Simulation summary

* corundum (aluminum(III) oxide), substitutional Rh impurity at the Al site (Rh(Al)), charge +2, spin 1, about C1 symmetry, nucleus: O with 3 Al at 1.88 to 2.03 Å and 1 Rh at 1.94 Å, 1.94 Å from the atom with the most spin: DD-PBE0 on HSE06 geometries (remark: the sign means little, as η is near 1) ¹⁷O CQ -5.76 MHz
* wurtzite zinc monoxide (P63mc), Cu–N complex (Cu(Zn)–N(O)), charge -1, spin 1/2, about C3v symmetry, nucleus: O with 4 Zn at 1.95 to 2.01 Å, 3.8 Å from the atom with the most spin, mean of 6 alike: r2SCAN on HSE06 geometries ¹⁷O CQ 0.44 MHz, N↑ − N↓ in the atom's Voronoi cell -0.001 electrons
* baddeleyite-type hafnium(IV) oxide, Sc–W complex (Sc(Hf)–W(Hf)), charge -1, spin 1, about C1 symmetry, nucleus: O with 3 Hf at 2.13 to 2.26 Å and 1 W at 2.16 Å, 2.16 Å from the atom with the most spin: r2SCAN on HSE06 geometries ¹⁷O CQ -1.84 MHz, N↑ − N↓ in the atom's Voronoi cell 0.056 electrons
* cubic yttrium sesquioxide, Si–vacancy complex (Si(Y)–V(O)), charge 0, spin 1/2, on the Y site with 6 O at a mean 2.28 Å, about C1 symmetry, nucleus: O with 3 Y at 2.17 to 2.20 Å, 3.36 Å from the atom with the most spin: r2SCAN on HSE06 geometries (remark: this charge is never the stable one) ¹⁷O CQ 0.68 MHz, N↑ − N↓ in the atom's Voronoi cell 0.022 electrons
* monoclinic zirconium(IV) oxide, Si–O complex (Si(Zr)–O(i)), charge +1, spin 1/2, about C1 symmetry, nucleus: O with 3 Zr at 2.05 to 2.12 Å, 2.54 Å from the atom with the most spin: r2SCAN on HSE06 geometries ¹⁷O CQ 2.21 MHz, N↑ − N↓ in the atom's Voronoi cell 0.022 electrons
* hafnium(IV) silicate (I41/amd), Si vacancy (V(Si)), charge +2, spin 2, about Cs symmetry, nucleus: O with 1 Si at 1.63 Å and 2 Hf at 2.13 to 2.32 Å, 2.2 Å from the atom with the most spin: PBEsol on HSE06 geometries (remark: a lower, rearranged state exists; the state is in doubt; the sign means little, as η is near 1) ¹⁷O CQ 4.14 MHz
* magnesium monoxide (Fm-3m), F–N complex (F(O)–N(O)), charge +1, spin 1/2, about C2 symmetry, nucleus: O with 6 Mg at 2.09 to 2.11 Å, 3.02 Å from the atom with the most spin, mean of 2 alike: r2SCAN on HSE06 geometries (remark: the sign means little, as η is near 1) ¹⁷O CQ 0.13 MHz
* cubic gallium monophosphide, O–S complex (O(P)–S(P)), charge +1, spin 1/2, about Cs symmetry, nucleus: O with 3 Ga at 2.00 to 2.01 Å, part of the defect, 2.84 Å from the atom with the most spin: r2SCAN on HSE06 geometries (remark: this charge is never the stable one) ¹⁷O CQ 6.23 MHz, N↑ − N↓ in the atom's Voronoi cell 0.101 electrons
* zinc blende gallium monoarsenide, O–Sn complex (O(As)–Sn(Ga)), charge +1, spin 1/2, about C3v symmetry, nucleus: O with 3 Ga at 2.02 to 2.03 Å, part of the defect, 2.97 Å from the atom with the most spin: r2SCAN on HSE06 geometries (remark: this charge is never the stable one) ¹⁷O CQ 6.24 MHz, N↑ − N↓ in the atom's Voronoi cell 0.102 electrons
* tetragonal strontium titanium trioxide (I4/mcm), Mg–vacancy complex (Mg(Ti)–V(O)), charge +1, spin 1/2, on the O site with 4 Sr and 2 Ti at a mean 2.49 Å, about C1 symmetry, nucleus: O with 2 Ti at 1.93 to 2.02 Å and 3 Sr at 2.65 to 2.85 Å, 2.85 Å from the atom with the most spin: r2SCAN on HSE06 geometries (remark: this charge is never the stable one; some of the distortion may be the host's own) ¹⁷O CQ -1.31 MHz, N↑ − N↓ in the atom's Voronoi cell 0.045 electrons
* ordered Hf0.5Zr0.5O2 (Pc), C–Ti complex (C(O)–Ti(Hf)), polar orthorhombic phase, Hf and Zr in alternate (001) planes, charge +1, spin 1/2, on the O site with 2 Hf and 1 Zr at a mean 2.11 Å, about C1 symmetry, nucleus: O with 1 Ti at 1.96 Å, 2 Zr at 2.14 to 2.28 Å and 1 Hf at 2.26 Å, 2.65 Å from the atom with the most spin: r2SCAN on HSE06 geometries (remark: this charge is never the stable one) ¹⁷O CQ -0.94 MHz, N↑ − N↓ in the atom's Voronoi cell 0.025 electrons
* hexagonal lanthanum sesquioxide, substitutional Ti impurity at the La site (Ti(La)), charge +2, spin 1/2, about Cs symmetry, nucleus: O with 1 Ti at 1.83 Å and 3 La at 2.57 to 2.79 Å, 2.97 Å from the atom with the most spin, mean of 2 alike: r2SCAN on HSE06 geometries ¹⁷O CQ -1.11 MHz, N↑ − N↓ in the atom's Voronoi cell 0.039 electrons
* zircon (ZrSiO4), interstitial H (H(i)), charge 0, spin 1/2, about C1 symmetry, nucleus: O with 1 Si at 1.61 Å and 2 Zr at 2.21 to 2.22 Å, 2.22 Å from the atom with the most spin: HSE06 (remark: this charge is never the stable one; the sign means little, as η is near 1) ¹⁷O CQ -2.69 MHz, ηQ 0.92
* monoclinic gallium sesquioxide, substitutional Be impurity at the Ga site (Be(Ga)), charge 0, spin 1/2, on the Ga site with 4 O at a mean 1.84 Å, about Cs symmetry, nucleus: O with 1 Be at 1.60 Å and 2 Ga at 1.83 to 1.94 Å, 2.69 Å from the atom with the most spin, mean of 2 alike: r2SCAN on HSE06 geometries ¹⁷O CQ 5.13 MHz, N↑ − N↓ in the atom's Voronoi cell 0.039 electrons
* rutile germanium(IV) oxide, substitutional vanadium impurity at the Ge site, charge -1, spin 1, about D2h symmetry, nucleus: O with 3 Ge at 1.86 to 1.93 Å, 3.46 Å from the atom with the most spin, mean of 4 alike: r2SCAN on HSE06 geometries ¹⁷O CQ 7.78 MHz, N↑ − N↓ in the atom's Voronoi cell 0.003 electrons
* quartz (silicon(IV) oxide) (P3221), Mg–Li complex (Mg(Si)–Li(i)), charge +1, spin 1, about C2 symmetry, nucleus: O with 1 Si at 1.68 Å and 1 Mg at 1.96 Å, with the most spin, mean of 2 alike: r2SCAN on HSE06 geometries (remark: the ground state is unsure) ¹⁷O CQ -13.1 MHz, N↑ − N↓ in the atom's Voronoi cell 0.779 electrons